DFT results

formula  case  functional  remark  EB(Ga 2p) − EB(Ga 2p, perfect crystal) [eV]
zinc-blende gallium arsenide  zinc–vacancy complex (Zn_Ga–V_As), charge +2, atom: Ga with 3 As at 2.39 to 2.40 Å, 3.0 Å from the defect  PBEsol ΔSCF on r2SCAN geometries  such values missed their lab check, which had only other elements; one k-point can split like atoms by about 0.3 eV; less sure, as charge may have moved towards the hole  0.93